compound  space group  case  functional  highest power factor normalised by the relaxation time at room temperature [×10¹⁰ W/(m K² s)]  highest power factor normalised by the relaxation time at 600 K [×10¹⁰ W/(m K² s)]  highest power factor normalised by the relaxation time at 900 K [×10¹⁰ W/(m K² s)]
Sc2CaO4  Pnma  mobile electrons  HSE06 + SOC  4.8  13  21
HgGeSe  C2/m  mobile electrons  HSE06 + SOC  4.0  14  29